Computed values

Within HSE06+D3, α-CF4 (external pressure of 2 GPa) is found to have a calculated bandgap energy of 12.30 eV.